Computed values

Calculations on CuAu-ordered GaAlN2 (P-4m2) with DFT-PBEsol yield a calculated band gap of 2.80 eV.

Calculations on trigonal C6Ta4TiV (No. 164) with DFT (LDA) yield a density of states within about 0.4 eV of the Fermi level of 0.363 states/eV per atom.

With DFT (LDA), we obtain for tetragonal AlLa2Mg (No. 123) a formation energy of -0.21 eV per atom.

Calculations on tetragonal Cu2HgS4Sn (No. 121) (uniaxial strain ∥ [100]: -1.6%) with MACE-MPA-0 (machine-learned potential) yield an energy relative to the unstrained cell of 0.535 meV/atom and a uniaxial stress, positive in tension of -0.474 GPa.

Calculations on monoclinic ordered Sc0.5Al0.5YN2 (No. 10) with TM yield a formation energy of -1.56 eV per atom.

With DFT (r2SCAN), we obtain for CsRb3Te2 (P-4m2) a calculated smallest direct gap of 2.243 eV.

Calculations on Ta2Fe2Ir3Rh (Fmmm) with DFT-PBEsol yield a formation energy of -0.48 eV per atom.

Calculations on hexagonal BaInNi (No. 194) with r2SCAN+rVV10 yield a calculated band gap of 0.00 eV.

Calculations on Zr2PtPd (Amm2) with DFT (r2SCAN) yield a density of states within about 0.2 eV of the Fermi level of 0.454 states/eV per atom, a mean Fermi velocity of 4.085 10⁵ m/s, a Drude plasma energy (mean over directions) of 3.636 eV and a resistivity times mean free path, ρλ (mean over directions) of 18.76 10⁻¹⁶ Ω m².

Calculations on monoclinic ordered Cs0.5Rb0.25K0.25Cl (No. 10) with PET-MAD-S 1.6+D3(BJ) (machine-learned potential) yield a volume of 37.0 Å³ per atom.

Calculations on orthorhombic ordered Cs2AuSb0.5As0.5 (No. 38) with hybrid DFT (HSE06) yield a lowest optical phonon at the zone centre (negative if imaginary) of 28.57 cm⁻¹.

With DFT-PBEsol, we obtain for hexagonal LiPSr (No. 187) (+2.4% isotropic strain within the (11-20) plane) a volume of 22.7 Å³ per atom.